| Formula | Case | Functional | Remark | Activation barrier (from the adsorbed state) [eV] | Transition-state energy (relative to the separated reactants) [eV] | Reverse barrier (from the adsorbed products) [eV] |
|---|---|---|---|---|---|---|
| low-cristobalite SiO₂(101) with 4.9 NH₂ per square nanometre | etch step (*O)3Si(NH2) + HF(g) → (*O)3SiF + NH3(g) (HF replacing NH2), 1.63 nm² slab model | RPBE//r2SCAN+rVV10 | r2SCAN+rVV10 missed its lab check on barriers; the surface is metastable, as it has a lower form | 1.00 | 0.53 | 1.42 |